compound; space group; system; method; result
ScAuGaAl; Pmmm; 197Au Mössbauer spectrum; DFT (r2SCAN); "Mössbauer quadrupole splitting of gold -0.63 mm/s; electric field gradient Vzz at Au -5.83 ×10²¹ V/m²; ηQ(Au) 0.39"
CoAuAl₂; P4/mmm, no. 123; gold-197 Mössbauer spectra; DFT (r2SCAN); "Mössbauer quadrupole splitting of gold -1.28 mm/s; electric field gradient Vzz at Au -12.1 ×10²¹ V/m²; ηQ(Au) 0.00"
ZrIr₄Ga₃; P4/mmm, no. 123; iridium-193 Mössbauer spectra; DFT (r2SCAN); "Mössbauer quadrupole splitting of iridium 1.71 mm/s; electric field gradient Vzz at Ir 10.6 ×10²¹ V/m²; ηQ(Ir) 0.55"
Sc₄RuIr; P4/mmm, no. 123; iridium-193 Mössbauer spectra; DFT (r2SCAN); "Mössbauer quadrupole splitting of iridium 0.78 mm/s; electric field gradient Vzz at Ir 5.07 ×10²¹ V/m²; ηQ(Ir) 0.00"
YMg₁₁Au; C2/m, no. 12; gold-197 Mössbauer spectra; DFT (r2SCAN); "Mössbauer quadrupole splitting of gold -0.54 mm/s; electric field gradient Vzz at Au -4.87 ×10²¹ V/m²; ηQ(Au) 0.53"
Mg₈IrAg₂; C2/m, no. 12; iridium-193 Mössbauer spectra; DFT (r2SCAN); "Mössbauer quadrupole splitting of iridium -1.06 mm/s; electric field gradient Vzz at Ir -6.74 ×10²¹ V/m²; ηQ(Ir) 0.31"
IrPt₂; P-3m1, no. 164; iridium-193 Mössbauer spectra; DFT (r2SCAN); "Mössbauer quadrupole splitting of iridium 0.27 mm/s; electric field gradient Vzz at Ir 1.74 ×10²¹ V/m²; ηQ(Ir) 0.00"
CaAg₂IrF₈; P2/m, no. 10; iridium-193 Mössbauer spectra; DFT (r2SCAN); "Mössbauer quadrupole splitting of iridium 1.33 mm/s; electric field gradient Vzz at Ir 7.50 ×10²¹ V/m²; ηQ(Ir) 0.97"
Ta₂Ir₂Au; P4/mbm, no. 127; iridium-193 Mössbauer spectra; DFT (r2SCAN); "Mössbauer quadrupole splitting of iridium -0.92 mm/s; electric field gradient Vzz at Ir -5.99 ×10²¹ V/m²; ηQ(Ir) 0.07"
Fe₂Ni₉Ir; P4/mmm, no. 123; iridium-193 Mössbauer spectra; DFT (r2SCAN); "Mössbauer quadrupole splitting of iridium -0.90 mm/s; electric field gradient Vzz at Ir -5.82 ×10²¹ V/m²; ηQ(Ir) 0.00"
Fe₅Pt₄Au; P4/mmm, no. 123; gold-197 Mössbauer spectra; DFT (r2SCAN); "Mössbauer quadrupole splitting of gold 0.10 mm/s; electric field gradient Vzz at Au 0.91 ×10²¹ V/m²; ηQ(Au) 0.00"
Ca₂Pd₃AuGa₄; P-4m2, no. 115; gold-197 Mössbauer spectra; DFT (r2SCAN); "Mössbauer quadrupole splitting of gold 1.21 mm/s; electric field gradient Vzz at Au 11.4 ×10²¹ V/m²; ηQ(Au) 0.00"
Li₆AuSn; R-3m, no. 166; gold-197 Mössbauer spectra; DFT (r2SCAN); "Mössbauer quadrupole splitting of gold 1.46 mm/s; electric field gradient Vzz at Au 13.8 ×10²¹ V/m²; ηQ(Au) 0.00"
Fe₆IrGe; R-3m, no. 166; iridium-193 Mössbauer spectra; DFT (r2SCAN); "Mössbauer quadrupole splitting of iridium -0.48 mm/s; electric field gradient Vzz at Ir -3.09 ×10²¹ V/m²; ηQ(Ir) 0.00"
Hf₂IrIn; P4/mmm, no. 123; iridium-193 Mössbauer spectra; DFT (r2SCAN); "Mössbauer quadrupole splitting of iridium -3.44 mm/s; electric field gradient Vzz at Ir -22.3 ×10²¹ V/m²; ηQ(Ir) 0.00"
Y₃Ir₂PtZn₃; P-62m, no. 189; iridium-193 Mössbauer spectra; DFT (r2SCAN); "Mössbauer quadrupole splitting of iridium 3.65 mm/s; electric field gradient Vzz at Ir 23.6 ×10²¹ V/m²; ηQ(Ir) 0.00"